crystal	symmetry	case	method	remark	formation energy [eV]
orthorhombic Ca3Mg2Al	Cmmm	v_Ca (q = 0) (next to 3 Al, 6 Ca and 5 Mg), 36-atom cell, from the pure elements	DFT (r2SCAN)	doubtful	1.35
NbOBr3	P-421m	neutral Nb vacancy, 40-atom cell, from the pure elements	r2SCAN+D3(BJ)	-	9.39
La8SiBi5	I-4	neutral Bi vacancy (site 1 of 2), 28-atom cell, from the pure elements	DFT (r2SCAN)	-	3.56
hexagonal ScPtGa	P-6m2	Ga_Pt (q = 0), 36-atom cell, from the pure elements	hybrid DFT (HSE06)	doubtful: it includes the strain energy of another functional's geometry	0.92
orthorhombic NbW6Mo5	Immm	v_W (q = 0) (next to 6 Mo and 2 Nb), 24-atom cell, from the pure elements	hybrid DFT (HSE06)	doubtful: it includes the strain energy of another functional's geometry	3.91
tetragonal Zr2PdNi3In2	P-4m2	v_Ni (q = 0) (site 3 of 3), 32-atom cell, from the pure elements	GAM	doubtful: it includes the strain energy of another functional's geometry	1.95
ScHfZr2N4	P2/m	neutral Hf-on-Sc antisite, 32-atom cell, from the pure elements	BEEF-vdW	doubtful: it includes the strain energy of another functional's geometry	0.58
tetragonal Rh2NiAl3	P4/mmm	v_Al (q = 0) (8-fold site), 24-atom cell, from the pure elements	DFT-PBEsol	-	2.77